Computed values

Compound	Symmetry	System	Method	Density of states N(E) averaged over approximately EF ± 0.2 eV [states/eV per atom]
BaNiSnGe2(100) surface	#107	4.6 Å thick film	PBEsol	0.662